According to DFT-r2SCAN, trigonal Ru3TiHfLu in P3m1 has a bulk modulus K of 187 GPa.

According to DFT-r2SCAN, cubic Zn4CuS4F in P213 has a ρ of 4.15 g/cm³, an energy above the lowest-energy combination of other phases of 95 meV/atom and a cohesive energy per atom of 3.26 eV atom⁻¹.